First-principles data

When the (110) surface of 3C-SiC (space group F-43m) (9.3 Å film, hydrogen-capped) is calculated with LDA, the ionization energy is 5.3 eV.

We ran HSE06 on a two-dimensional (2D) nanosheet of BN (boron nitride) (space group P-6m2) (1L) and found that its ionization energy is 6.6 eV.